First-principles data

| Compound | Symmetry | Theory | Formation energy [eV per atom] |
|---|---|---|---|
| CuCdF4 | I4/mcm | GGA-PBE | -1.8 |
| GdAuBi | P63/mmc | r²SCAN | -0.8 |
| Na2Li3Fe5O10 | P-1 | r2SCAN+U | -1.8 |
| CeZrTaO6 | Cm | GGA-PBE | -3.2 |